First-principles data

Compound; Symmetry; System; Method; Result
Rb2SeCl4IBr; I4mm; applied [100]–[001] shear of +0.75%; DFT (r2SCAN); "mean NN distance 2.758 Å; distance from selenium to the closest atom in its first coordination shell 2.424 Å; maximum first-shell Se–neighbour separation r_max 2.761 Å"
VMoN; P31m; on the lattice of TiMoN; DFT (r2SCAN); "mean NN distance 2.049 Å; average distance from the V site to its 3 nearest neighbors 2.030 Å"
Cu2AgAu; P2/m; on the lattice of Pd2AgAu; DFT (r2SCAN); "mean NN distance 2.828 Å; average distance from the Cu site to its 12 nearest neighbors 2.832 Å"
SnAgBr3; P1; fixed AgSnCl3 cell; DFT (PBEsol); "mean NN distance 2.643 Å; average Br-site bond length (first coordination sphere) 2.797 Å"
W2SrBa2O9; R-3m; applied [1-100]–[0001] shear of +2.25%; DFT (r2SCAN); "mean NN distance 2.072 Å; distance from barium to the closest atom in its first coordination shell 2.772 Å; maximum first-shell Ba–neighbour separation r_max 3.053 Å"
In2Ge2O7; C2/m; fixed Y2Ge2O7 cell; DFT (r2SCAN); "mean NN distance 1.850 Å; average distance from the In site to its 6 nearest neighbors 2.251 Å"
NiPd2RuGe2; P-4m2; +1.5% [001] uniaxial strain, lateral dimensions fixed; DFT (r2SCAN); "mean NN distance 2.445 Å; distance from ruthenium to the closest atom in its first coordination shell 2.433 Å; maximum first-shell Ru–neighbour separation r_max 2.600 Å"
Zn2Ni3CoSc6; I4mm; +1.6% biaxial strain parallel to (001), zero out-of-plane strain; DFT (r2SCAN); "mean NN distance 2.771 Å; distance from zinc to the closest atom in its first coordination shell 2.881 Å; maximum first-shell Zn–neighbour separation r_max 3.316 Å"